DFT results

When orthorhombic PdCoNi4 (space group Pmmm) is calculated with MACE-MPA-0 (machine-learned potential) (remark: without LO-TO splitting), the top optical phonon is 245 cm-1.
We ran PET-OMAD-S+D3(BJ) (machine-learned potential) on trigonal Hf3SnS5Se3 (space group P3m1) (remark: without LO-TO splitting) and found that its top optical phonon is 326 cm-1.
We ran EAM (force field) on Ag2PdAu9 (space group C2/m) (remark: without LO-TO splitting) and found that its top optical phonon is 149 cm-1.
When tetragonal Rh2Ni3 (space group I4/mmm) is calculated with PET-OMat-S (machine-learned potential) (remark: without LO-TO splitting), the top optical phonon is 254 cm-1.